We ran RPBE ΔSCF on r²SCAN+rVV10 geometries on a C atom (in C2H5; bonded to 3 H and C) of the adsorbed product of the step ZnEt2 → ZnEt* + Et* on bare Ru(0001) (coverage 0.99 per nm²) (remark: its lab check passed, but had no case like this; the product may have lower forms) and found that its carbon 1s electron binding energy below the Fermi level after calibration against a single experimental peak is 284.47 eV.
We ran LAK on r²SCAN geometries on a Zn atom (bonded to 5 O at 2.01 to 2.18 Å) in amorphous InGaZnO4 of low density (5.24 g/cm³) (defect-free, quenched sample 6) (remark: such values missed their lab check; a learned potential made the glass) and found that its ⁶⁷Zn C_Q is 17.5 MHz.
When a nearest-neighbor V(O)–V(Si) pair in sinoite (Si₂N₂O) (charge 0, spin 1, about C1 symmetry, nucleus: N with 2 Si at 1.65 to 1.66 Å, 3.04 Å from the atom with the most spin) is calculated with hybrid DFT (HSE06) (remark: the ground state is unsure), the a_iso(¹⁴N) is 27.3 MHz, the nitrogen-14 anisotropic hyperfine parameter (A∥ − a)/2 is 4.80 MHz, the ¹⁴N nuclear quadrupole coupling constant is -1.86 MHz, the EFG asymmetry parameter η is 0.52, the spin density integrated over the atom's Voronoi cell is 0.209 electrons and the site-projected net spin of s character (PAW sphere) is 0.021 electrons.
When a Sb atom (bonded to 3 Br) of gaseous antimony tribromide (SbBr3) (isolated gas-phase molecule) is calculated with HSE06 ΔSCF on r²SCAN+rVV10 geometries (remark: its lab check passed, but lacked some of these elements), the shift in Sb 3d5/2 core ionisation energy relative to antimony attached to 3 H in SbH₃ gas is 1.80 eV.
We ran hybrid DFT (HSE06) on interstitial H next to interstitial H in beta-Si3N4 (space group P63/m) (charge -1, spin 1/2, about Cs symmetry, nucleus: N with 3 Si at 1.70 to 1.74 Å, 1.74 Å from the atom with the most spin) (remark: this charge is never the stable one) and found that its nitrogen-14 hyperfine interaction tensor eigenvalue closest to zero is 60.6 MHz, its nitrogen-14 hyperfine interaction tensor eigenvalue with the middle absolute value is 61.0 MHz, its A(¹⁴N) principal value (largest in magnitude) is 70.0 MHz and its core-polarization contribution to the ¹⁴N isotropic hyperfine coupling constant is -1.64 MHz.
We ran HSE06 ΔSCF on r²SCAN+rVV10 geometries on an Al atom (bonded to 2 C and Cl, and to O of the surface) of intact adsorbed AlMe2Cl on α-cristobalite SiO₂ (101) with a trimethylsiloxy grafting density of 2.4 nm⁻² and a surface OH density of 2.4 nm⁻² (at a coverage of 0.61/nm²) (remark: not checked against measurements; one of several forms of this termination) and found that its Al 2p3/2 CLS (reference: Al bonded to 2 C and Cl in AlMe2Cl gas) is -2.13 eV.
When the gas-phase dissociative ionization e⁻ + AlFI2 → AlI2⁺ + F + 2 e⁻ is calculated with CCSD(T)//ωB97X-D3(BJ) (remark: not checked against measurements), the thermochemical onset at 0 K is 13.66 eV.
We ran RPBE-D3//r²SCAN+rVV10 on acetone adsorbed on bare monoclinic WO3(001) (coverage 0.92 per nm², intact) and found that its E_ads (negative for stable adsorption) is -0.89 eV.
We ran r²SCAN+rVV10//rev-vdW-DF2 on the reaction SiFN(CH3)2* → SiN(CH3)2* + F* on Si-terminated TaSi2(10-12) (remark: not checked against measurements) and found that its reaction energy E_rxn, non-interacting separate adsorbates is 0.30 eV.
When a near-interface Si dangling bond backed by three Si, HfO₂ on Si(001) (0.6 Å into the Si from interface 1, the upper (001) face of Si against HfO2, total charge 0, reaction: Si• + H2O → Si-OH + H) is calculated with r²SCAN + harmonic transition-state theory (remark: one path at one site in one model; the released atom ends up bonded, not free; an end point may not be fully relaxed; more than one step, with one saddle converged; only H's modes are counted; no tunnelling; not checked against measurements), the forward kinetic isotope effect, k_H/k_D, at 125 °C is 6.1, the forward kinetic isotope effect, k_H/k_D, at 400 °C is 2.9, the deuterium kinetic isotope effect (k_H/k_D) for the backward reaction at 125 °C is 2.1 and the deuterium kinetic isotope effect (k_H/k_D) for the backward reaction at 400 °C is 1.7.
When a surface O atom (bonded to H and Si, and to Zr of the adsorbate; donating an H bond to N; level with the adsorbate-free surface's top heavy atom) beside intact adsorbed Zr(NMe2)4 on Si(100)-(2×1) with one OH and one H coadsorbed on each dimer in a non-alternating arrangement along the row (at a coverage of 0.85/nm²) is calculated with r²SCAN+rVV10 (remark: at best metastable, as a reacted form is lower), the d_O-H is 1.00 Å, the d_O-Si is 1.68 Å, the substrate–adsorbate bond distance d(O–Zr) is 2.43 Å and the donated H-bond length (H···N) is 1.87 Å.
We ran LDA on r²SCAN geometries on the inversion domain boundary of Holt's type on (10-10) in GaN (space group #186) (after in-plane rigid-body translation from the ideal configuration) (remark: not checked against measurements) and found that its fault energy per unit area is 3341 mJ/m².
When the reaction Hf* + 4 F* + 3 Hacac(g) → Hf vacancy + HfF(acac)3(g) + 3 HF(g) at a top Hf atom (originally bonded to 5 F and 1 O) on F-covered amorphous HfO₂ (6.7 F atoms/nm²) (1.19 nm² slab cell) is calculated with RPBE//r²SCAN+rVV10 (remark: r2SCAN+rVV10 missed its lab check on which materials etch; one patch of a glass that a learned potential made; the surface is metastable, as it has a lower form), the total reaction energy per atom removed is 2.49 eV.
When a Ga atom (bonded to 4 O at 1.81 to 1.86 Å) in amorphous oxide of In and Ga in the atomic ratio 1:2 (defect-free quenched configuration #1) is calculated with HSE06 on r²SCAN geometries (remark: such values missed their lab check; a learned potential made the glass), the NQCC C_Q for Ga-71 is 11.7 MHz.
When a free-standing θ-Al₂O₃(001) slab (C2/m) with 5 cation layers (indexed with a = 11.8 Å, b = 2.9 Å, c = 5.6 Å, no adsorbates) is calculated with r²SCAN+rVV10 (remark: not checked against measurements; the k-mesh can miss a band edge), the bulk-based electron affinity of the surface with the higher vacuum level is 2.99 eV and the EA (bulk band edge, lower-vacuum-level surface) is 2.65 eV.
When adsorbed AlCl₃ on Mo(111) is calculated with rev-vdW-DF2, the ΔE_ZPE,ads is 0.01 eV, the total net Bader charge summed over the adsorbate atoms is -0.66 e, the ΔΦ upon adsorption (1 adsorbate per 1.2 nm²) is 0.38 eV and the highest harmonic vibrational frequency of the adsorbate is 337 cm⁻¹.
We ran ωB97X-D3(BJ) on the reactant complex of the gas-phase protolysis AlH(CH3)2 + H2O2 → Al(CH3)2(OOH) + H2 (singlet) and found that its d(Al–H) for the bond broken by the reaction is 1.63 Å, its Mayer bond order of the reaction's scissile Al–H bond is 0.84, its d(H–O) for the bond broken by the reaction is 0.99 Å, its Mayer bond order of the reaction's scissile H–O bond is 0.89, its Al-O internuclear distance for the bond formed in going from reactants to products is 2.05 Å and its bond order (Mayer) of the Al–O bond formed on going from reactants to products is 0.45.
When the reaction Rh(EtCp)* + O* → Rh* + cyclo[C(CH2CH3)(O)CHCHCHCH]* on Rh(211) is calculated with harmonic transition-state theory on RPBE//rev-vdW-DF2 (remark: the saddle is only one stage's, and another may be higher; DFT didn't follow the whole path), the log10 k_fwd (s⁻¹ per site, unit coverages) at 200 °C is -10.8, the log10 k_fwd (s⁻¹ per site, unit coverages) at 300 °C is -6.8, the log10 k_fwd (s⁻¹ per site, unit coverages) at 400 °C is -3.9 and the log10 of the reverse rate coefficient in s⁻¹ per surface site at 300 °C, for unit coverages of the reacting species is 4.9.
When the Al-terminated θ-CuAl2(110) / 4 atomic planes of hcp Ti(0001) / Al-terminated θ-CuAl2(110) junction (listed from the bottom up, matched at 1:3:1 surface cells, strained by up to 3.7%, close-packed rows parallel) is calculated with RPBE (remark: the same calculation in r2SCAN missed its lab check; an idealized interface), the interfacial work of adhesion between Ti and the overlying CuAl₂ is 2.93 J/m².
We ran ωB97M(2)//PBE0-D3(BJ) on the gas-phase reaction SiCl3(NiPr2) → SiCl3 + NiPr2 (remark: not checked against measurements) and found that its ΔH_diss(298 K) of the bond is 408.4 kJ/mol.
When the reaction Ru(Me-amd)2* + H* → Ru(Me-amd)* + HMe-amd* on Ru/Si-terminated CsCl-type RuSi(110) (HMe-amd: N,N'-dimethylacetamidine, Me-amd: N,N'-dimethylacetamidinate) is calculated with rev-vdW-DF2 (remark: this method puts whole depositions too far uphill), the reaction energy E_rxn, non-interacting separate adsorbates is 1.04 eV.
When fcc Cu(100) surface with one Si adatom per surface cell (surface area per cell: 102 Å²) is calculated with r²SCAN + Boltzmann transport (remark: this method missed its lab check), the diffuse scattering fraction 1 - p (0 for specular scattering) is 0.524, the surface-scattering contribution to the resistivity–thickness product per surface, thick-film limit is 5.99 μΩ cm nm, the non-specular (diffuse) scattering cross section per defect is 53.0 Å² and the defect-induced increase in the resistivity-thickness product, scaled to a defect density of 1 nm⁻² is 6.05 μΩ cm nm.
We ran hybrid DFT (HSE06) on interstitial Al in 2H-MoS2 (space group P63/mmc) and found that its shortest Al–S bond length, q = +3 is 2.39 Å and its shortest Al–S bond length, q = +1 is 2.43 Å.
We ran PBEsol ΔSCF on r²SCAN+rVV10 geometries on a surface W atom (bonded to 10 W, and to N, C and Mo of the adsorbate; 0.1 Å above the adsorbate-free surface's top heavy atom) beside reacted Mo(NMe2)4 (split into C8H22MoN4 (on W) and 2 × H (on W)) on W(110) (clean surface) (at a coverage of 0.88/nm²) (remark: its lab check passed, but had no case like this; other products may be lower) and found that its tungsten 4f7/2 electron binding energy below the Fermi level after calibration against a single experimental peak is 31.43 eV and its E_B(W 4f7/2) − E_B(substrate W 4f7/2) is 0.04 eV.